Simulation summary

## Au2SnSb in R3m, (11-20) surface, 4.1 Å film
PBEsol results
mean nearest-neighbor separation: 2.683 Å
vertical distance between the film's topmost and bottommost nuclei: 3.088 Å
shortest interatomic contact: 2.675 Å

## BaAg2GeS4 in I222, (010) surface, 10.3 Å film
HSE06 results
mean nearest-neighbor separation: 2.412 Å
vertical distance between the film's topmost and bottommost nuclei: 9.793 Å
shortest interatomic contact: 2.213 Å

## Cr2B, (010)-oriented film, thickness of about 7 Å, with substitution of the outermost Cr by Fe
PBEsol results
mean nearest-neighbor separation: 2.065 Å
vertical distance between the top and bottom atoms: 6.210 Å
substituent–host NN distance in the slab: 2.132 Å

## TiCoAl2 in R3m, No. 160, (11-20) surface plane, 8.5 Å thick film
r²SCAN results
mean nearest-neighbor separation: 2.382 Å
vertical distance between the film's topmost and bottommost nuclei: 7.324 Å
shortest interatomic contact: 2.160 Å

## ScZr5N6 in C2/m, No. 12, (010) surface plane, 9.6 Å thick film
r²SCAN results
mean nearest-neighbor separation: 2.207 Å
vertical distance between the film's topmost and bottommost nuclei: 7.904 Å
shortest interatomic contact: 2.153 Å

## NaBeP in P63/mmc, (11-20) surface, 3.7 Å film
HSE06 results
mean nearest-neighbor separation: 2.244 Å
vertical distance between the film's topmost and bottommost nuclei: 3.351 Å
shortest interatomic contact: 1.989 Å

## Sr3RhN3 in P63/m, (0001) surface, 10.5 Å film
r²SCAN results
mean nearest-neighbor separation: 2.195 Å
vertical distance between the film's topmost and bottommost nuclei: 7.883 Å
shortest interatomic contact: 1.868 Å

## MgSnP in P4/nmm, No. 129, (100) surface plane, 13.1 Å thick film
r²SCAN results
mean nearest-neighbor separation: 2.511 Å
vertical distance between the film's topmost and bottommost nuclei: 11.27 Å
shortest interatomic contact: 2.442 Å

## WGeAs in C2/m, No. 12, (010) surface plane, 9.8 Å thick film
r²SCAN results
mean nearest-neighbor separation: 2.533 Å
vertical distance between the film's topmost and bottommost nuclei: 8.520 Å
shortest interatomic contact: 2.445 Å

## Ni2AuSn2Sb2 in R-3m, No. 166, (10-11) surface plane, 11.0 Å thick film
r²SCAN results
mean nearest-neighbor separation: 2.620 Å
vertical distance between the film's topmost and bottommost nuclei: 9.815 Å
shortest interatomic contact: 2.530 Å

## RbKSb2S4 in C2, No. 5, (100) surface plane, 15.2 Å thick film
HSE06 results
mean nearest-neighbor separation: 2.604 Å
vertical distance between the film's topmost and bottommost nuclei: 14.06 Å
shortest interatomic contact: 2.394 Å

## TeSe in P212121, No. 19, (001) surface plane, 11.2 Å thick film
PBEsol results
mean nearest-neighbor separation: 2.555 Å
vertical distance between the film's topmost and bottommost nuclei: 9.668 Å
shortest interatomic contact: 2.522 Å

## V5Si in Cmmm, No. 65, (010) surface plane, 6.1 Å thick film
r²SCAN results
mean nearest-neighbor separation: 2.517 Å
vertical distance between the film's topmost and bottommost nuclei: 4.066 Å
shortest interatomic contact: 2.471 Å

## BaTlSb in P63mc, No. 186, (11-20) surface plane, 9.7 Å thick film
HSE06 results
mean nearest-neighbor separation: 3.140 Å
vertical distance between the film's topmost and bottommost nuclei: 7.369 Å
shortest interatomic contact: 2.981 Å

## Ti3IrCo2 in P-3m1, No. 164, (10-10) surface plane, 11.0 Å thick film
PBEsol results
mean nearest-neighbor separation: 2.448 Å
vertical distance between the film's topmost and bottommost nuclei: 9.663 Å
shortest interatomic contact: 2.274 Å

## Co2Ag3Al3 in Cm, No. 8, (010) surface plane, 7.2 Å thick film
PBEsol results
mean nearest-neighbor separation: 2.479 Å
vertical distance between the film's topmost and bottommost nuclei: 6.212 Å
shortest interatomic contact: 2.287 Å